Calculated properties

Within anisotropic Eliashberg theory in r2SCAN, MAX-phase V2GeC is found to have a Tc within anisotropic Migdal-Eliashberg theory at the r2SCAN level of 3.1 K.
Within r²SCAN, Mg2AlCr3S8(01-12) surface (R-3m) is found to have a γ_surf of 0.75 J m-2.
Within r2SCAN+U+rVV10, LuWO4 (P2/c) is found to have a ΔE_f of -2.97 eV per atom.
Within r²SCAN, LiPtAl2(111) surface (Fm-3m) is found to have a γ_surf of 1.27 J m-2.
Within r2SCAN+rVV10, Na6BaI8 (Fm-3m) is found to have a shear modulus G of 9 GPa and a Young's modulus (Y) of 23 GPa.
Within AFQMC on cohesion (with the RPA's size correction), Cs2LiSbCl6 (Fm-3m) is found to have an AFQMC atomization energy per atom of 3.22 eV per atom and a correlation fraction of the cohesive energy (E_coh^corr/E_coh) of 36 %.
Within r2SCAN+DMFT at 600 K with a fixed double counting, Nb2Co3Ga (P63/mmc) is found to have a smaller of the magnetic-ion shares of the valence and conduction band edge states in DMFT, taken as 0 when no gap exists or a wide band sets it of 0.00 % and a site-averaged persistent magnetic moment μ_Co in DMFT of 0.28 μB.
Within diffusion Monte Carlo on cohesion (with LDA's fixed nodes, against r2SCAN), Mg2Si5N8 (Cc) is found to have a DMC correction to the cohesive energy of 0.01 eV per atom.